Relaxed structures from a DFT study of Sn on In's site at the In core of the 30° Shockley partial in InP (F-43m)

They can include metastable forms and reference structures, such as a clean host or a free molecule. Learned potentials proposed many of the starting structures, and made any amorphous part.

The defect in the dipole's cell (In287P288Sn, charge +1), relaxed in r2SCAN:
576
Lattice="22.3452 -20.4671 0.9988 21.172 20.4671 -0.9253 0 0 16.707" pbc="T T T"
P 13.006 9.791 -0.406
In 27.539 7.226 -0.266
P 27.513 9.778 -0.256
In 15.434 10.632 -0.275
In 29.909 10.639 -0.339
P 17.894 6.389 -0.228
P 25.14 6.373 -0.196
In 20.311 7.228 -0.193
P 20.284 9.783 -0.207
In 22.696 10.63 -0.204
P 15.467 13.194 -0.248
P 22.699 13.185 -0.162
In 17.892 14.041 -0.171
In 25.104 14.037 -0.197
In 25.22 3.819 -0.137
P 17.967 16.6 -0.077
P 25.131 16.591 -0.112
In 20.39 17.469 -0.055
In 15.859 0.443 0.034
In 22.939 0.413 0.022
P 13.522 -0.48 0.14
In 27.995 -2.986 0.232
In 13.549 -3.034 0.294
P 30.529 -7.228 0.392
P 32.974 -3.743 0.367
In 11.177 -6.567 0.485
In 32.949 -6.326 0.483
P 11.227 -4.052 0.496
P 8.739 -7.288 0.624
In 6.347 -3.006 0.741
In 35.412 -2.931 0.85
P 6.395 -0.443 0.875
In 4.062 0.47 0.996
P 42.964 -0.44 1.103
In 40.571 0.423 1.169
P 4.408 3.004 1.247
P 35.618 -0.388 1.283
In 6.86 3.834 1.306
P 6.922 6.391 1.422
In 35.95 3.902 1.529
P 9.977 -0.638 1.633
P 35.973 6.444 1.55
In 9.36 7.207 1.617
P 11.893 2.922 1.718
P 33.51 3.127 1.704
In 31.13 7.287 1.68
P 31.135 9.826 1.739
In 11.796 10.673 1.664
In 14.302 3.827 1.844
P 14.244 6.384 1.763
P 28.753 6.396 1.825
P 16.653 9.788 1.824
In 26.306 10.63 1.837
In 28.817 3.845 1.855
P 21.522 6.377 1.903
In 16.668 7.23 1.851
In 23.93 7.226 1.89
P 23.902 9.781 1.883
In 19.073 10.633 1.88
P 19.092 13.191 1.92
P 26.305 13.184 1.877
In 21.506 14.045 1.936
P 31.263 -0.463 1.968
P 19.184 2.976 1.953
P 26.435 2.968 1.961
In 21.595 3.822 1.967
P 21.567 16.603 2.03
In 23.978 17.469 2.002
P 24.177 -0.441 2.109
In 12.245 0.412 2.143
In 19.346 0.427 2.133
In 26.576 0.411 2.066
P 16.946 -0.427 2.185
P 19.531 -17.483 2.298
In 21.94 -16.618 2.251
P 22.007 -14.06 2.336
In 24.424 -13.21 2.342
In 21.997 -6.391 2.34
P 21.929 -3.836 2.263
In 17.102 -2.98 2.299
In 24.342 -2.993 2.27
In 33.506 0.632 2.336
In 17.213 -13.187 2.396
P 24.445 -10.651 2.372
P 17.202 -10.636 2.426
In 19.613 -9.791 2.376
In 26.867 -9.807 2.417
P 19.584 -7.236 2.358
P 26.856 -7.247 2.385
In 14.753 -6.403 2.448
P 14.708 -3.848 2.409
P 29.23 -3.839 2.356
In 31.652 -2.968 2.393
In 29.278 -6.399 2.461
In 9.963 -3.102 2.478
P 31.728 -10.684 2.562
In 12.377 -9.816 2.563
P 12.357 -7.269 2.611
P 34.164 -7.217 2.6
In 7.532 -6.435 2.718
In 36.598 -6.398 2.827
P 7.56 -3.885 2.778
In 7.826 0.431 2.805
P 36.659 -3.834 2.919
In 39.109 -3.012 3.018
P 2.976 -0.438 3.103
P 39.375 -0.461 3.24
In 0.588 0.436 3.164
In 36.988 0.365 3.351
P 8.136 2.931 3.378
P 37.107 2.954 3.57
In 10.593 3.727 3.746
P 10.585 6.31 3.728
In 34.805 7.268 3.663
Sn 32.375 3.981 3.805
P 32.344 6.496 3.796
In 13.001 7.214 3.834
P 13.006 9.788 3.772
In 29.919 10.661 3.832
In 27.541 7.247 3.915
P 27.52 9.797 3.919
In 15.431 10.638 3.902
P 15.455 13.203 3.928
P 15.526 2.971 3.969
P 30.048 2.976 3.952
In 17.953 3.818 4.026
In 25.213 3.826 4.035
P 17.887 6.375 3.951
P 25.145 6.381 3.977
In 20.305 7.223 3.986
P 20.285 9.781 3.97
In 22.697 10.635 3.975
P 22.715 13.194 4.014
In 17.881 14.041 4.011
In 25.123 14.053 3.979
In 30.143 0.354 4.109
P 22.816 2.97 4.062
P 17.945 16.599 4.114
P 25.192 16.614 4.062
In 20.366 17.464 4.127
P 20.581 -0.438 4.207
P 27.741 -0.438 4.197
In 15.66 0.426 4.236
In 22.974 0.418 4.188
P 23.13 -17.474 4.338
In 25.552 -16.611 4.343
In 20.719 -2.99 4.346
In 18.332 -16.625 4.396
P 25.629 -14.055 4.435
In 20.803 -13.205 4.43
P 23.21 -7.24 4.436
In 18.377 -6.396 4.449
P 18.317 -3.842 4.38
P 25.568 -3.84 4.378
In 27.987 -2.991 4.42
P 13.221 -0.435 4.369
P 18.391 -14.063 4.474
In 28.054 -13.208 4.501
P 20.814 -10.646 4.463
P 28.091 -10.646 4.517
In 16.001 -9.802 4.527
In 23.23 -9.798 4.457
P 15.972 -7.252 4.519
In 25.63 -6.399 4.462
P 32.99 -3.73 4.544
In 13.476 -2.985 4.476
P 13.593 -10.663 4.622
In 30.519 -9.797 4.63
P 30.533 -7.222 4.568
In 11.114 -6.358 4.672
In 32.954 -6.318 4.66
P 11.058 -3.768 4.689
P 8.733 -7.256 4.798
In 6.434 -2.998 4.909
In 35.456 -2.974 5.021
P 6.74 -0.439 4.999
In 4.295 0.428 5.138
In 33.595 0.633 5.129
P 42.884 -0.443 5.293
In 40.496 0.427 5.375
P 4.446 2.983 5.414
P 35.841 -0.466 5.487
In 6.884 3.818 5.464
P 6.933 6.38 5.584
In 35.982 3.91 5.665
P 35.982 6.45 5.747
P 33.561 3.117 5.846
In 9.365 7.207 5.786
In 11.795 10.673 5.839
P 11.841 2.887 5.926
P 14.229 6.361 5.945
In 31.12 7.297 5.927
P 31.131 9.833 5.905
In 14.273 3.796 6.032
P 28.745 6.397 5.999
In 16.656 7.218 6.026
P 16.648 9.779 5.996
In 26.304 10.625 6.018
P 19.191 2.975 6.126
P 26.426 2.968 6.121
In 21.601 3.822 6.143
In 28.81 3.848 6.052
P 21.524 6.376 6.078
In 23.932 7.224 6.067
P 23.9 9.778 6.059
In 19.07 10.627 6.055
P 19.095 13.186 6.092
P 26.298 13.177 6.06
In 21.508 14.044 6.107
P 31.479 -0.382 6.192
P 21.575 16.603 6.195
In 23.984 17.478 6.159
P 16.968 -0.437 6.281
P 24.15 -0.445 6.3
In 19.362 0.425 6.268
In 26.538 0.412 6.275
In 21.925 -16.614 6.432
P 21.926 -3.838 6.449
P 19.512 -17.481 6.478
P 22.001 -14.057 6.514
In 24.417 -13.198 6.52
P 24.447 -10.641 6.548
P 19.582 -7.235 6.543
In 21.995 -6.393 6.521
P 14.71 -3.858 6.534
P 29.261 -3.812 6.531
In 17.102 -2.988 6.455
In 24.338 -2.996 6.453
In 17.22 -13.183 6.576
P 17.203 -10.632 6.612
In 19.614 -9.789 6.557
In 26.87 -9.796 6.597
P 26.867 -7.234 6.562
In 14.759 -6.411 6.606
In 29.292 -6.379 6.636
In 31.686 -2.918 6.575
In 12.102 0.403 6.564
P 31.729 -10.685 6.735
In 12.377 -9.822 6.707
P 12.36 -7.277 6.698
P 34.162 -7.218 6.777
In 7.526 -6.45 6.907
In 9.926 -3.102 6.918
In 36.596 -6.403 7.017
P 7.528 -3.905 7
P 36.647 -3.843 7.127
In 39.088 -2.996 7.208
P 3.007 -0.427 7.191
In 7.682 0.449 7.233
In 0.611 0.436 7.28
P 39.311 -0.442 7.463
In 36.923 0.448 7.614
P 8.091 2.967 7.581
P 9.932 -0.63 7.743
P 37.084 3.007 7.759
In 10.561 3.746 7.942
P 10.575 6.325 7.907
In 34.769 7.293 7.85
P 13.006 9.791 7.948
In 32.341 3.926 7.971
P 32.358 6.469 7.969
In 12.997 7.218 8.01
In 29.908 10.639 8.012
P 15.555 2.976 8.142
P 29.995 2.995 8.131
P 17.894 6.389 8.125
In 27.539 7.224 8.106
P 20.284 9.783 8.147
P 27.513 9.776 8.096
In 15.434 10.632 8.078
P 15.467 13.194 8.104
In 30.173 0.443 8.221
P 22.816 2.967 8.24
In 17.968 3.837 8.197
In 25.22 3.818 8.215
P 25.139 6.372 8.156
In 20.311 7.228 8.161
In 22.695 10.63 8.152
P 22.699 13.185 8.192
In 17.891 14.042 8.183
In 25.103 14.037 8.157
P 25.13 16.591 8.242
P 27.783 -0.438 8.344
P 17.966 16.6 8.278
In 20.389 17.469 8.3
P 20.535 -0.432 8.392
In 15.859 0.443 8.387
In 22.939 0.413 8.376
P 23.137 -17.475 8.504
In 25.561 -16.614 8.501
In 20.702 -2.984 8.524
P 13.522 -0.48 8.493
In 18.325 -16.618 8.581
P 25.632 -14.057 8.6
In 20.803 -13.204 8.611
P 20.818 -10.646 8.64
In 23.233 -9.798 8.636
P 23.215 -7.24 8.612
In 18.365 -6.387 8.629
In 25.634 -6.397 8.638
P 18.295 -3.831 8.559
P 25.576 -3.839 8.553
In 13.549 -3.034 8.647
In 27.996 -2.986 8.591
P 18.393 -14.059 8.655
In 28.061 -13.221 8.668
P 28.092 -10.656 8.691
In 15.99 -9.789 8.707
P 15.956 -7.235 8.701
P 30.529 -7.228 8.745
P 32.978 -3.744 8.725
P 13.577 -10.624 8.803
In 30.518 -9.803 8.804
In 11.178 -6.568 8.839
In 32.949 -6.326 8.838
P 11.228 -4.053 8.848
P 8.739 -7.289 8.972
In 6.347 -3.005 9.095
In 35.418 -2.932 9.205
P 6.394 -0.442 9.229
In 4.061 0.47 9.35
P 42.963 -0.439 9.456
In 40.569 0.423 9.524
P 35.62 -0.398 9.638
P 4.407 3.004 9.602
In 6.859 3.834 9.661
P 6.921 6.391 9.775
In 35.927 3.892 9.877
P 35.973 6.44 9.915
P 9.977 -0.639 9.986
P 33.523 3.123 10.034
In 9.36 7.207 9.971
In 11.795 10.672 10.018
P 11.893 2.923 10.071
P 14.244 6.384 10.117
In 31.14 7.293 10.068
P 31.132 9.835 10.086
In 14.303 3.828 10.197
In 28.818 3.827 10.247
P 28.761 6.386 10.181
In 16.668 7.23 10.204
In 23.932 7.224 10.247
P 16.653 9.788 10.177
P 23.904 9.779 10.236
In 19.073 10.633 10.235
In 26.309 10.629 10.194
P 26.306 13.183 10.23
P 31.267 -0.458 10.335
P 19.185 2.976 10.305
P 26.425 2.967 10.308
In 21.597 3.822 10.319
P 21.523 6.376 10.256
P 19.092 13.191 10.274
In 21.506 14.045 10.291
In 26.571 0.412 10.425
P 21.567 16.603 10.385
In 23.977 17.469 10.356
P 16.946 -0.426 10.538
P 24.173 -0.443 10.461
In 12.245 0.412 10.496
In 19.346 0.427 10.486
In 21.933 -16.619 10.604
P 21.928 -3.837 10.616
In 24.341 -2.995 10.624
P 19.522 -17.483 10.651
P 22.005 -14.061 10.69
In 24.422 -13.211 10.695
P 24.444 -10.652 10.726
In 19.613 -9.791 10.73
P 19.584 -7.237 10.712
P 26.856 -7.249 10.739
In 21.996 -6.392 10.693
P 29.232 -3.841 10.711
In 17.102 -2.979 10.653
In 31.651 -2.96 10.749
In 33.509 0.656 10.686
In 17.206 -13.188 10.753
P 17.203 -10.636 10.781
In 26.866 -9.808 10.771
In 14.754 -6.401 10.802
In 29.278 -6.4 10.814
P 14.709 -3.846 10.762
In 9.963 -3.104 10.831
P 31.727 -10.685 10.915
In 12.376 -9.814 10.924
P 12.358 -7.267 10.964
P 34.164 -7.219 10.954
In 7.533 -6.438 11.07
P 7.561 -3.887 11.13
In 36.598 -6.401 11.182
In 7.827 0.43 11.159
P 36.66 -3.841 11.275
In 39.107 -3.01 11.373
P 2.974 -0.438 11.457
In 0.586 0.436 11.518
P 39.371 -0.46 11.594
In 36.982 0.37 11.707
P 8.136 2.93 11.732
P 37.095 2.957 11.927
In 34.776 7.274 12.018
In 10.593 3.727 12.099
P 10.584 6.31 12.082
P 32.349 6.509 12.149
P 13.006 9.788 12.126
In 32.376 3.981 12.16
In 13.001 7.214 12.187
In 29.923 10.662 12.186
P 15.527 2.972 12.323
P 30.036 2.962 12.314
P 17.887 6.375 12.304
P 25.15 6.378 12.331
In 20.306 7.223 12.339
In 27.55 7.24 12.27
P 20.287 9.78 12.323
P 27.524 9.793 12.272
In 15.43 10.638 12.256
In 22.7 10.634 12.328
P 15.455 13.202 12.283
In 25.124 14.052 12.333
P 22.814 2.969 12.416
In 17.955 3.818 12.379
In 25.213 3.823 12.389
P 22.716 13.193 12.367
In 17.881 14.041 12.365
P 25.192 16.613 12.415
P 27.729 -0.456 12.549
In 22.973 0.417 12.541
In 30.117 0.38 12.458
P 17.944 16.599 12.468
In 20.365 17.464 12.482
P 20.581 -0.438 12.56
In 15.66 0.427 12.589
P 23.126 -17.473 12.691
In 25.549 -16.612 12.696
P 18.318 -3.839 12.734
P 25.562 -3.848 12.731
In 20.72 -2.989 12.699
P 13.221 -0.434 12.722
In 18.317 -16.627 12.751
P 18.39 -14.065 12.827
P 25.628 -14.055 12.788
In 20.799 -13.208 12.784
P 20.813 -10.649 12.816
In 23.228 -9.801 12.811
P 23.207 -7.244 12.789
In 18.379 -6.393 12.803
In 25.627 -6.405 12.816
In 13.476 -2.984 12.829
In 27.98 -2.999 12.773
In 28.053 -13.209 12.855
P 28.091 -10.647 12.871
In 16.004 -9.795 12.88
P 15.976 -7.245 12.873
P 30.533 -7.224 12.921
P 32.99 -3.732 12.896
P 13.604 -10.653 12.976
In 30.519 -9.798 12.983
In 11.114 -6.356 13.026
In 32.953 -6.317 13.012
P 11.059 -3.766 13.043
P 8.734 -7.255 13.151
In 6.436 -3 13.262
In 35.457 -2.975 13.374
P 6.74 -0.441 13.352
In 4.295 0.428 13.492
In 33.593 0.651 13.486
P 42.882 -0.443 13.648
In 40.493 0.427 13.727
P 35.837 -0.473 13.838
P 4.445 2.982 13.766
In 6.884 3.817 13.817
P 6.933 6.38 13.938
In 35.952 3.9 14.029
P 35.981 6.446 14.091
In 9.364 7.207 14.139
P 33.566 3.102 14.228
In 31.134 7.303 14.245
In 11.795 10.673 14.193
P 11.841 2.888 14.279
P 14.23 6.361 14.298
P 31.129 9.842 14.266
In 14.274 3.797 14.386
In 28.806 3.833 14.372
P 21.526 6.375 14.432
P 28.756 6.391 14.351
In 16.656 7.218 14.379
In 23.934 7.222 14.418
P 16.649 9.779 14.35
P 23.903 9.776 14.413
In 19.07 10.626 14.408
In 26.308 10.624 14.368
P 19.095 13.185 14.445
P 26.299 13.176 14.413
P 31.47 -0.386 14.531
P 19.192 2.976 14.481
P 26.416 2.968 14.482
In 21.603 3.821 14.497
In 21.509 14.044 14.46
P 21.575 16.603 14.548
In 23.985 17.478 14.512
P 16.968 -0.435 14.635
In 19.363 0.426 14.621
In 26.534 0.412 14.621
P 24.146 -0.447 14.654
P 19.506 -17.48 14.832
In 21.92 -16.615 14.786
P 21.924 -3.839 14.803
In 17.102 -2.987 14.809
In 24.336 -2.998 14.805
P 22 -14.058 14.867
In 17.213 -13.184 14.927
In 24.415 -13.2 14.874
P 24.446 -10.642 14.902
In 19.614 -9.79 14.91
P 19.582 -7.236 14.896
P 26.865 -7.237 14.915
In 21.994 -6.394 14.874
P 14.71 -3.855 14.888
P 29.258 -3.818 14.882
In 31.679 -2.914 14.921
In 12.103 0.404 14.918
P 17.205 -10.633 14.965
In 26.869 -9.799 14.95
In 14.759 -6.408 14.959
In 29.29 -6.382 14.989
P 31.729 -10.685 15.089
In 12.376 -9.819 15.054
P 12.361 -7.273 15.052
P 34.161 -7.218 15.13
In 7.527 -6.452 15.262
In 9.927 -3.101 15.272
In 36.595 -6.402 15.372
P 7.529 -3.906 15.354
P 36.646 -3.842 15.483
P 3.007 -0.427 15.545
In 39.086 -2.996 15.562
In 0.611 0.436 15.633
In 7.682 0.448 15.585
P 39.309 -0.442 15.819
P 8.091 2.966 15.934
In 36.92 0.451 15.954
P 9.933 -0.629 16.097
P 37.088 3.008 16.119
In 34.769 7.293 16.183
In 10.561 3.746 16.295
In 32.342 3.926 16.293
P 10.575 6.325 16.261
P 32.357 6.468 16.309
In 12.996 7.218 16.364
P 15.555 2.976 16.496
P 29.995 2.995 16.472
In 30.171 0.443 16.553
P 22.816 2.967 16.599
In 17.968 3.837 16.55
P 20.535 -0.432 16.747
P 27.782 -0.439 16.693
P 23.138 -17.475 16.855
In 18.327 -16.617 16.94
In 25.562 -16.614 16.853
P 18.295 -3.831 16.913
P 25.575 -3.839 16.906
In 20.702 -2.984 16.877
P 18.394 -14.058 17.005
P 25.632 -14.057 16.954
In 20.804 -13.204 16.964
In 28.061 -13.222 17.022
P 28.092 -10.656 17.045
P 20.818 -10.646 16.994
In 23.233 -9.798 16.99
P 23.215 -7.24 16.966
In 18.365 -6.387 16.982
In 25.634 -6.397 16.991
In 15.99 -9.789 17.056
P 15.956 -7.235 17.054
P 13.577 -10.623 17.151
In 30.518 -9.803 17.158
